Computed values

Formula  Space group  Functional  Result
HgTaS3  Cmcm  rev-vdW-DF2  calculated E_gap 0.0 eV
NaTl2CrF6  Fm-3m  DFT (PBE)  mass density 6.25 g/cm3; signed distance to the hull of all other phases (positive above) -35 meV per atom; cohesive energy per atom 4.02 eV/atom